Calculated properties

Formula  Space group  Case  Theory  Result
LuO₄Y  Cm, monoclinic  -  PET-OMat-S+D3(BJ) (machine-learned potential)  lowest optical phonon frequency at Γ (imaginary shown as negative) 121.6 cm^-1; isotropic average of the lattice thermal conductivity tensor at 300 K 13.38 W/m-K; κl,avg (300 K, no isotope scattering) 13.38 W/m-K
GaInS₂  R3m, rhombohedral  [0001] axis strained uniaxially by -0.5%  HSE06+D3(BJ)  lowest optical phonon frequency at Γ (imaginary shown as negative) 26.91 cm^-1
MoRu₃  P6₃/mmc, hexagonal  -  PBEsol  lowest optical phonon frequency at Γ (imaginary shown as negative) 123.6 cm^-1
S₇Se₃Sn₃Zr₂  P3m1, trigonal  -  r²SCAN+D3(BJ)  lowest optical phonon frequency at Γ (imaginary shown as negative) 14.80 cm^-1
N2S3O  Cc  at 8 GPa  rVV10  lowest optical phonon frequency at Γ (imaginary shown as negative) 84.24 cm^-1
CdHgTe₂  R3m, rhombohedral  -  MACE-MPA-0 (machine-learned potential)  lowest optical phonon frequency at Γ (imaginary shown as negative) 21.45 cm^-1
HgSe₄Zn₃  R3m, rhombohedral  -  r²SCAN  lowest optical phonon frequency at Γ (imaginary shown as negative) 23.63 cm^-1
Ni₂Te  Cmcm, orthorhombic  -  rVV10  lowest optical phonon frequency at Γ (imaginary shown as negative) 74.03 cm^-1
GeSn  Pmna, orthorhombic  [010] axis strained uniaxially by +2%  r²SCAN  lowest optical phonon frequency at Γ (imaginary shown as negative) 39.34 cm^-1
NaORb  F4̄3m, cubic  -  PBEsol  lowest optical phonon frequency at Γ (imaginary shown as negative) 134.0 cm^-1; average high-frequency dielectric constant 3.526; threshold energy for strong absorption (10 per micrometer) 2.743 eV; power reflection coefficient at 589 nm 14.67 %; refractive index n (λ = 589 nm) 2.208; imaginary part of the refractive index at 589 nm 0.245
Ge₃PtSr  I4mm, tetragonal  [001] axis strained uniaxially by +3.6%  PET-MAD-S 1.6 (machine-learned potential)  lowest optical phonon frequency at Γ (imaginary shown as negative) 84.08 cm^-1
ReSeTe  P3m1, trigonal  at the lattice parameters of CrSeTe  r²SCAN+rVV10  lowest optical phonon frequency at Γ (imaginary shown as negative) 110.6 cm^-1